Simulation summary

compound & system & functional & remark & adiabatic electron affinity [eV] & anion vertical detachment energy [eV] \\
\hline
gaseous ZnH(NEtMe) & name: (ethylmethylamido)hydridozinc & ωB97M-V//ωB97X-D3(BJ) & not checked against measurements; the ion is at best metastable & -0.31 & 0.51 \\
gaseous Co(MeCp)(CO)2 & name: dicarbonyl(methylcyclopentadienyl)cobalt & ωB97M-V//ωB97X-D3(BJ) & not checked against measurements; the double hybrid and the other functionals disagree; spin-contaminated & 0.50 & 1.11 \\